Crystal	Space group	System	Method	Remark	Result
beta-N4Si3	-	Si–B complex (Si(N)–B(Si)), charge +1, spin 1/2, on the N site with 3 Si at a mean 1.73 Å, about C1 symmetry, nucleus: Si with 1 N at 1.94 Å, 1 B at 2.17 Å and 2 Si at 2.21 Å, part of the defect and with the most spin	DD-PBE0 on HSE06 geometries	the isotropic part lacks core polarization	A_iso(²⁹Si) -263 MHz; anisotropic HF interaction constant b for ²⁹Si (defined by A∥ = a + 2b) -60.8 MHz
antipolar orthorhombic (Pbca) ZrO2 with Al on 12.5% of the cation sites and compensating vacancies on 3.12% of the O sites, with the dopants filling adjacent cation planes in turn, normal to the polar phase's c axis	-	stress-free, Zr28Al4O62 cell	r²SCAN+rVV10	-	mean Bader charge on Al atoms 2.59 e; mean Bader charge on Zr atoms 2.68 e; mean Bader charge on O atoms -1.38 e
In-Ga-Zn oxide (amorphous, 2:1:3 metal atomic ratio)	-	O atom (bonded to 2 In and 1 Ga at 1.84 to 2.17 Å), undefected host, quenched structure no. 6	r2SCAN	such values missed their lab check; a learned potential made the glass	¹⁷O quadrupole coupling constant (C_Q) 4.48 MHz; η (EFG) 0.44
anatase TiO2	I41/amd	N migration by the interstitial mechanism, path: the lowest for long-range travel within one plane, charge -1	r2SCAN	it may have changed its form; not checked against measurements	migration barrier Em (ε_biaxial = +2%, (001) plane) 1.995 eV